Simulation summary

| Compound | Case | Theory | Remark | Result |
|---|---|---|---|---|
| hydrogen transfer from adsorbed CH₃C(CH₂)N to the Si-terminated (101̄1) surface of hexagonal MoSi₂ to form adsorbed CH₃C(CH)N | - | harmonic transition-state theory on r2SCAN+rVV10//rev-vdW-DF2 | the same calculation in rev-vdW-DF2 missed its lab check on barriers | log10 of the forward rate constant in s⁻¹ at 200 °C 5.1; log10 of the forward rate constant in s⁻¹ at 300 °C 6.5; log10 of the forward rate constant in s⁻¹ at 400 °C 7.4; log10 of the reverse rate constant in s⁻¹ at 300 °C, per site at unit coverages 2.4 |
| CH₂C(O)O* → CHC(O)O* + H* on Ru(101̄5) | - | harmonic transition-state theory on r2SCAN+rVV10//rev-vdW-DF2 | the same calculation in rev-vdW-DF2 missed its lab check on barriers | log10 of the forward rate constant in s⁻¹ at 200 °C 8.6; log10 of the forward rate constant in s⁻¹ at 300 °C 9.4; log10 of the forward rate constant in s⁻¹ at 400 °C 10.0; log10 of the reverse rate constant in s⁻¹ at 300 °C, per site at unit coverages 6.7 |
| the reaction CH3N(CH)CCH2* → CH3N(CH)CCH* + H* on Al/Co-terminated CoAl(110) | - | harmonic transition-state theory on optB88-vdW//rev-vdW-DF2 | the same calculation in rev-vdW-DF2 missed its lab check on barriers | log10 of the forward rate constant in s⁻¹ at 200 °C 10.6; log10 of the forward rate constant in s⁻¹ at 300 °C 11.1; log10 of the forward rate constant in s⁻¹ at 400 °C 11.4; log10 of the reverse rate constant in s⁻¹ at 300 °C, per site at unit coverages 4.6 |
| step in which adsorbed CH₂C and adsorbed O react to give adsorbed CHC and adsorbed OH on Rh(211) | - | harmonic transition-state theory on optB88-vdW//rev-vdW-DF2 | the same calculation in rev-vdW-DF2 missed its lab check on barriers | 200 °C forward rate constant per site at unit coverages, log10(k/s⁻¹) 1.2; 300 °C forward rate constant per site at unit coverages, log10(k/s⁻¹) 3.2; 400 °C forward rate constant per site at unit coverages, log10(k/s⁻¹) 4.6; log10 of the reverse rate constant in s⁻¹ at 300 °C, per site at unit coverages -1.7 |
| dissociation of adsorbed CH₃NH₂ into adsorbed CH₃ and NH₂ on the Si-terminated (112) surface of tetragonal WSi₂ | - | harmonic transition-state theory on RPBE//rev-vdW-DF2 | - | log10 of the forward rate constant in s⁻¹ at 200 °C -3.7; log10 of the forward rate constant in s⁻¹ at 300 °C -0.8; log10 of the forward rate constant in s⁻¹ at 400 °C 1.2; log10 of the reverse rate constant in s⁻¹ at 300 °C, per site at unit coverages -14.5; log10 of the reactive sticking coefficient at 300 °C -11.7 |
| CHOH* → HCO* + H* on the Si-terminated NbSi₂(101̄2) surface | - | harmonic transition-state theory on optB88-vdW//rev-vdW-DF2 | the same calculation in rev-vdW-DF2 missed its lab check on barriers; the surface itself rearranges | log10 of the forward rate constant in s⁻¹ at 200 °C 9.6; log10 of the forward rate constant in s⁻¹ at 300 °C 10.2; log10 of the forward rate constant in s⁻¹ at 400 °C 10.7; log10 of the reverse rate constant in s⁻¹ at 300 °C, per site at unit coverages 3.3 |
| CH₃CH(CH₃)OH* → CH₃C(CH₃)OH* + H* on Ir(111) already carrying 11.6 × 10¹⁴ F adatoms/cm² | surface cell area 1.03 nm² | harmonic transition-state theory on rev-vdW-DF2 | this method missed its lab check on clean surfaces' barriers; the barrier may be too low, as DFT didn't follow the whole path; may be too fast, as any rise to the separated fragments isn't counted | log10 of the forward rate constant in s⁻¹ at 200 °C 8.3; log10 of the forward rate constant in s⁻¹ at 300 °C 9.2; log10 of the forward rate constant in s⁻¹ at 400 °C 9.8 |
| the reaction (Cp)* → cyclo[CCHCHCHCH]* + H* on Si-terminated TaSi2(10-12) | - | harmonic transition-state theory on RPBE//rev-vdW-DF2 | - | log10 of the forward rate constant in s⁻¹ at 200 °C 5.7; log10 of the forward rate constant in s⁻¹ at 300 °C 7.1; log10 of the forward rate constant in s⁻¹ at 400 °C 8.1; log10 of the reverse rate constant in s⁻¹ at 300 °C, per site at unit coverages 5.4 |
| the reaction CuI* + BH2* → Cu* + BH2I* on Cu(111) | - | harmonic transition-state theory on rev-vdW-DF2 | this method missed its lab check on barriers; no saddle was found on the path; a reactant or product has no intact minimum | 200 °C forward rate constant per site at unit coverages, log10(k/s⁻¹) 10.2; 300 °C forward rate constant per site at unit coverages, log10(k/s⁻¹) 10.7; 400 °C forward rate constant per site at unit coverages, log10(k/s⁻¹) 11.1 |
| CH₃C(CH₂)NC(CH₃)NC(CH₂)CH₃_ad → CH₃C(CH₂)NC(CH₃)NC(CH₂)CH₂_ad + H_ad on δ-Ni₂Si (100) (Ni-terminated, axes b < a < c) | - | harmonic transition-state theory on rev-vdW-DF2 | this method missed its lab check on barriers | log10 of the forward rate constant in s⁻¹ at 200 °C 5.5; log10 of the forward rate constant in s⁻¹ at 300 °C 6.7; log10 of the forward rate constant in s⁻¹ at 400 °C 7.6; log10 of the reverse rate constant in s⁻¹ at 300 °C, per site at unit coverages 8.2 |
| reaction Mo(PhEt)* → Mo(cyclo[C(CHCH3)CHCHCHCHCH])* + H* on Mo(110) | PhEt: ethylbenzene | harmonic transition-state theory on r2SCAN+rVV10//rev-vdW-DF2 | the same calculation in rev-vdW-DF2 missed its lab check on barriers | log10 of the forward rate constant in s⁻¹ at 200 °C 9.6; log10 of the forward rate constant in s⁻¹ at 300 °C 10.1; log10 of the forward rate constant in s⁻¹ at 400 °C 10.5; log10 of the reverse rate constant in s⁻¹ at 300 °C, per site at unit coverages 3.7 |
| elementary step SiIN(C(CH₃)(NCH₃))(CH₃)* → SiI* + Me-amd* on the silicon-terminated (111) surface of NiSi₂ | Me-amd: N,N'-dimethylacetamidinate | harmonic transition-state theory on optB88-vdW//rev-vdW-DF2 | the same calculation in rev-vdW-DF2 missed its lab check on barriers; a lower path, on which other bonds change too, may exist | log10 of the forward rate constant in s⁻¹ at 200 °C 4.6; log10 of the forward rate constant in s⁻¹ at 300 °C 6.1; log10 of the forward rate constant in s⁻¹ at 400 °C 7.1; log10 of the reverse rate constant in s⁻¹ at 300 °C, per site at unit coverages 5.5 |
| surface reaction Al(CH₃)₂(ads) + WO₂Cl₂(ads) → Al(CH₃)₂Cl(ads) + WO₂Cl(ads) on W(110) | - | harmonic transition-state theory on RPBE//rev-vdW-DF2 | a pose with a barely broken bond is lower; only an estimate, as no saddle converged | 200 °C forward rate constant per site at unit coverages, log10(k/s⁻¹) 10.4; 300 °C forward rate constant per site at unit coverages, log10(k/s⁻¹) 10.7; 400 °C forward rate constant per site at unit coverages, log10(k/s⁻¹) 10.9 |
| the reaction TiCpNCl* → TiCpCl* + N* on N/Ti-terminated TiN(100) | - | harmonic transition-state theory on rev-vdW-DF2 | this method missed its lab check on barriers | log10 of the forward rate constant in s⁻¹ at 200 °C -13.6; log10 of the forward rate constant in s⁻¹ at 300 °C -9.0; log10 of the forward rate constant in s⁻¹ at 400 °C -5.7; log10 of the reverse rate constant in s⁻¹ at 300 °C, per site at unit coverages 11.3 |
| SiF₃* → SiF₂* + F* on Ni/Si-terminated NiSi(111) | - | harmonic transition-state theory on RPBE//rev-vdW-DF2 | - | log10 of the forward rate constant in s⁻¹ at 200 °C 3.6; log10 of the forward rate constant in s⁻¹ at 300 °C 5.1; log10 of the forward rate constant in s⁻¹ at 400 °C 6.2; log10 of the reverse rate constant in s⁻¹ at 300 °C, per site at unit coverages 3.2 |
| Rh(CH₂CHCH₂)₃ + H → Rh(CH₂CHCH₂)₂ + CH₃CHCH₂ reaction with all species adsorbed on Al/Rh-terminated RhAl(110) | - | harmonic transition-state theory on rev-vdW-DF2 | this method missed its lab check on barriers; the saddle is only one stage's, and another may be higher; DFT didn't follow the whole path | 200 °C forward rate constant per site at unit coverages, log10(k/s⁻¹) 4.4; 300 °C forward rate constant per site at unit coverages, log10(k/s⁻¹) 6.0; 400 °C forward rate constant per site at unit coverages, log10(k/s⁻¹) 7.2; log10 of the reverse rate constant in s⁻¹ at 300 °C, per site at unit coverages -13.2 |
| decomposition SiH₃I* → SiH₂I* + H* over Si-terminated IrSi(011), indexed with b < a < c | - | harmonic transition-state theory on rev-vdW-DF2 | this method missed its lab check on barriers; the saddle has no imaginary mode on a rigid slab; it probably has a faster way to split; the saddle is mainly another motion than the bond's breaking | log10 of the forward rate constant in s⁻¹ at 200 °C 12.2; log10 of the forward rate constant in s⁻¹ at 300 °C 12.2; log10 of the forward rate constant in s⁻¹ at 400 °C 12.2; log10 of the reverse rate constant in s⁻¹ at 300 °C, per site at unit coverages -1.9; log10 of the reactive sticking coefficient at 300 °C 0.0 |
| the reaction Al(N(CH3)2)I* → Al(N(CH3)2)* + I* on Al-terminated γ-TiAl(110) | - | harmonic transition-state theory on rev-vdW-DF2 | this method missed its lab check on barriers; the saddle has no imaginary mode on a rigid slab | log10 of the forward rate constant in s⁻¹ at 200 °C 4.9; log10 of the forward rate constant in s⁻¹ at 300 °C 6.2; log10 of the forward rate constant in s⁻¹ at 400 °C 7.1; log10 of the reverse rate constant in s⁻¹ at 300 °C, per site at unit coverages 12.3 |
| reaction Hf(N(CH3)2)2* → Hf(CH3NCH2)(N(CH3)2)* + H* on Si-terminated HfSi(210) (axes b < c < a) | - | harmonic transition-state theory on r2SCAN+rVV10//rev-vdW-DF2 | the same calculation in rev-vdW-DF2 missed its lab check on barriers; the barrier may be too low, as DFT didn't follow the whole path | log10 of the forward rate constant in s⁻¹ at 200 °C 6.7; log10 of the forward rate constant in s⁻¹ at 300 °C 7.8; log10 of the forward rate constant in s⁻¹ at 400 °C 8.5; log10 of the reverse rate constant in s⁻¹ at 300 °C, per site at unit coverages 7.3 |
| reaction SiH₂I* → SiHI* + H* on Ru/Si-terminated CsCl-type RuSi(110) | - | harmonic transition-state theory on r2SCAN+rVV10//rev-vdW-DF2 | the same calculation in rev-vdW-DF2 missed its lab check on barriers | log10 of the forward rate constant in s⁻¹ at 200 °C 4.5; log10 of the forward rate constant in s⁻¹ at 300 °C 5.9; log10 of the forward rate constant in s⁻¹ at 400 °C 6.9; log10 of the reverse rate constant in s⁻¹ at 300 °C, per site at unit coverages 7.8 |
| the reaction H2O* + Cl* → HCl* + OH* on Si/Ti-terminated C54-TiSi2(131) (axes a < b < c) | - | harmonic transition-state theory on optB88-vdW//rev-vdW-DF2 | the same calculation in rev-vdW-DF2 missed its lab check on barriers; freeing the products takes more than this barrier; a reactant or product has no intact minimum | 200 °C forward rate constant per site at unit coverages, log10(k/s⁻¹) 0.1; 300 °C forward rate constant per site at unit coverages, log10(k/s⁻¹) 2.3; 400 °C forward rate constant per site at unit coverages, log10(k/s⁻¹) 3.8 |
| the reaction Mo(HCl)(NH2)* → Mo(NH2)* + HCl* on Mo/N-terminated β-Mo2N(001) | - | harmonic transition-state theory on optB88-vdW//rev-vdW-DF2 | the same calculation in rev-vdW-DF2 missed its lab check on barriers; only an estimate, as no saddle converged; further bonds break past the saddle | log10 of the forward rate constant in s⁻¹ at 200 °C 9.7; log10 of the forward rate constant in s⁻¹ at 300 °C 10.3; log10 of the forward rate constant in s⁻¹ at 400 °C 10.7; log10 of the reverse rate constant in s⁻¹ at 300 °C, per site at unit coverages 10.3 |
| the reaction AlI3* → AlI2* + I* on Al/Ni-terminated NiAl(110) precovered with 12.8 Al per nm² | 0.94 nm² cell | harmonic transition-state theory on optB88-vdW//rev-vdW-DF2 | the same calculation in rev-vdW-DF2 missed its lab check on clean surfaces' barriers; may be too fast, as any rise to the separated fragments isn't counted | log10 of the forward rate constant in s⁻¹ at 200 °C 9.7; log10 of the forward rate constant in s⁻¹ at 300 °C 10.2; log10 of the forward rate constant in s⁻¹ at 400 °C 10.5; log10 of the reactive sticking coefficient at 300 °C 0.0 |
| conversion of Ta(CH₃CH(CH₂)CH₃)Cl₄* + H* to TaCl₄* + CH₃CH(CH₃)CH₃* over the Al-terminated (110) surface of Al₃Ta | - | harmonic transition-state theory on rev-vdW-DF2 | this method missed its lab check on barriers; a lower minimum lies just before the saddle | 200 °C forward rate constant per site at unit coverages, log10(k/s⁻¹) 11.8; 300 °C forward rate constant per site at unit coverages, log10(k/s⁻¹) 12.0; 400 °C forward rate constant per site at unit coverages, log10(k/s⁻¹) 12.1 |
| splitting of surface-bound CoO(acac) into CoO* and acac* at Co(0001) | acac: acetylacetonate | harmonic transition-state theory on r2SCAN+rVV10//rev-vdW-DF2 | the same calculation in rev-vdW-DF2 missed its lab check on barriers; the saddle has no imaginary mode on a rigid slab | log10 of the forward rate constant in s⁻¹ at 200 °C 2.4; log10 of the forward rate constant in s⁻¹ at 300 °C 3.9; log10 of the forward rate constant in s⁻¹ at 400 °C 5.0; log10 of the reverse rate constant in s⁻¹ at 300 °C, per site at unit coverages 6.7 |
| dissociation of adsorbed CH₃C(CH)OH into adsorbed CH₃C(CH)O and an adsorbed H atom on Si-terminated MnP-type RhSi(011) (axes b < a < c) | - | harmonic transition-state theory on RPBE//rev-vdW-DF2 | - | log10 of the forward rate constant in s⁻¹ at 200 °C 4.5; log10 of the forward rate constant in s⁻¹ at 300 °C 5.8; log10 of the forward rate constant in s⁻¹ at 400 °C 6.8; log10 of the reverse rate constant in s⁻¹ at 300 °C, per site at unit coverages 0.9 |
| step in which adsorbed Al(CH₃)₂Cl₂ and adsorbed RuCl(CO)₃ react to give adsorbed Ru(CH₃)Cl(CO)₃ and adsorbed Al(CH₃)Cl₂ on Al-terminated RuAl(100) | - | harmonic transition-state theory on r2SCAN+rVV10//rev-vdW-DF2 | the same calculation in rev-vdW-DF2 missed its lab check on barriers | 200 °C forward rate constant per site at unit coverages, log10(k/s⁻¹) -9.2; 300 °C forward rate constant per site at unit coverages, log10(k/s⁻¹) -5.1; 400 °C forward rate constant per site at unit coverages, log10(k/s⁻¹) -2.3; log10 of the reverse rate constant in s⁻¹ at 300 °C, per site at unit coverages 1.4 |
| AlHCl₂* → AlHCl* + Cl* on Al/Ir-terminated IrAl(110) | - | harmonic transition-state theory on RPBE//rev-vdW-DF2 | a bond is so stretched that an adsorbate may be little more than its pieces | log10 of the forward rate constant in s⁻¹ at 200 °C 8.2; log10 of the forward rate constant in s⁻¹ at 300 °C 8.9; log10 of the forward rate constant in s⁻¹ at 400 °C 9.5; log10 of the reverse rate constant in s⁻¹ at 300 °C, per site at unit coverages 11.3 |
| the reaction SiCl2CH2CHCH2* → SiClCH2CHCH2* + Cl* on Co/Si-terminated CoSi(100) | - | harmonic transition-state theory on r2SCAN+rVV10//rev-vdW-DF2 | the same calculation in rev-vdW-DF2 missed its lab check on barriers; the slab's lower magnetic state isn't used | log10 of the forward rate constant in s⁻¹ at 200 °C 9.9; log10 of the forward rate constant in s⁻¹ at 300 °C 10.3; log10 of the forward rate constant in s⁻¹ at 400 °C 10.6; log10 of the reverse rate constant in s⁻¹ at 300 °C, per site at unit coverages 9.5 |
| surface reaction Al(CH₃CH(CH₃)O)I(ads) → Al(CH₃CH(CH₃)O)(ads) + I(ads) on Al₃Ti(110) with Al termination | - | harmonic transition-state theory on rev-vdW-DF2 | this method missed its lab check on barriers | log10 of the forward rate constant in s⁻¹ at 200 °C 6.0; log10 of the forward rate constant in s⁻¹ at 300 °C 7.3; log10 of the forward rate constant in s⁻¹ at 400 °C 8.2; log10 of the reverse rate constant in s⁻¹ at 300 °C, per site at unit coverages 12.7 |
| H loss from cyclic CH(SiH)CHCHCHCH* to cyclic CH(Si)CHCHCHCH* and adsorbed H on Si-terminated CoSi₂(111) | - | harmonic transition-state theory on rev-vdW-DF2 | this method missed its lab check on barriers | log10 of the forward rate constant in s⁻¹ at 200 °C 3.7; log10 of the forward rate constant in s⁻¹ at 300 °C 5.3; log10 of the forward rate constant in s⁻¹ at 400 °C 6.4; log10 of the reverse rate constant in s⁻¹ at 300 °C, per site at unit coverages 3.8 |
| reaction ScCp2* + H* → Sc(Cp)* + CpH* on Al/Sc-terminated Al3Sc(111) | - | harmonic transition-state theory on r2SCAN+rVV10//rev-vdW-DF2 | the same calculation in rev-vdW-DF2 missed its lab check on barriers; only an estimate, as no saddle converged | 200 °C forward rate constant per site at unit coverages, log10(k/s⁻¹) -2.9; 300 °C forward rate constant per site at unit coverages, log10(k/s⁻¹) -0.2; 400 °C forward rate constant per site at unit coverages, log10(k/s⁻¹) 1.8; log10 of the reverse rate constant in s⁻¹ at 300 °C, per site at unit coverages 7.8 |